Simulation summary

Crystal & Case & Theory & Remark & Result \\
\hline
bare W(110) surface & ordered monolayer of the sulfonic acid C6H6O3S (R-SO3H → RSO3* + ½ H2, R = phenyl), 3.54 molecules per nm², 1 per cell & optB88-vdW on rev-vdW-DF2 geometries & not checked against measurements & monolayer formation energy per molecule from the uncoated substrate and the vapor (negative values favorable) -2.83 eV \\
pristine m-HfO₂(001) & ordered monolayer of the phosphonic acid C18H39O3P (R-PO(OH)2 → RPO3H* + H*, R = octadecyl, H* on a surface anion), 2.53 molecules per nm², 2 per cell & rev-vdW-DF2 & not checked against measurements; protons moved, so the layer isn't quite the equation's product; includes a rearrangement of the surface & monolayer formation energy per molecule from the uncoated substrate and the vapor (negative values favorable) -5.07 eV; area-normalized reaction energy with respect to the uncoated substrate and the vapor (negative values favorable) -12.8 eV/nm² \\